{"compound": "Li2MgHfO4 (lithium magnesium hafnium oxide)", "space_group": "I-4m2", "system": "(101) surface plane", "method": "r2SCAN", "surface formation energy [J/m^2]": 1.18}
{"compound": "TaAlB (tantalum aluminum boride)", "space_group": "Cmcm", "system": "(010) surface plane", "method": "r2SCAN", "surface formation energy [J/m^2]": 1.67}
{"compound": "alpha-Si3N4", "space_group": "P31c", "system": "(10-10) surface plane", "method": "r2SCAN", "remark": "may be polar", "surface formation energy [J/m^2]": 2.86, "experimental value": "Si3N4 (phase not stated): mean surface energy 1.8 J/m² (clean powder)"}
{"compound": "intermetallic Mn4Co3", "space_group": "R-3", "system": "(10-10) surface plane", "method": "r2SCAN", "surface formation energy [J/m^2]": 2.40}
{"compound": "(HI)(I2)", "space_group": "P-1", "system": "(111) surface", "method": "r²SCAN+rVV10", "surface formation energy [J/m^2]": 0.19}
{"compound": "intermetallic Fe8Co", "space_group": "I4/mmm", "system": "(210) surface plane", "method": "r2SCAN", "surface formation energy [J/m^2]": 2.61}
{"compound": "Ti5Te8", "space_group": "C2/m", "system": "(20-1) surface", "method": "r2SCAN", "surface formation energy [J/m^2]": 0.40}
{"compound": "AlSiTe3", "space_group": "R-3", "system": "(0001) surface plane", "method": "r2SCAN", "surface formation energy [J/m^2]": 0.03}
{"compound": "ZrIrSi (zirconium iridium silicide)", "space_group": "Pnma", "system": "(101) surface plane", "method": "r2SCAN", "surface formation energy [J/m^2]": 2.18}
{"compound": "CaAlSiH", "space_group": "P3m1", "system": "(01-12) surface plane", "method": "r2SCAN", "remark": "may be polar", "surface formation energy [J/m^2]": 0.94}
{"compound": "Ag3PS4", "space_group": "I-42m", "system": "(110) surface", "method": "r2SCAN", "surface formation energy [J/m^2]": 0.31}
{"compound": "Sc2Fe3Al", "space_group": "P63/mmc", "system": "(10-13) surface", "method": "r2SCAN", "surface formation energy [J/m^2]": 1.86}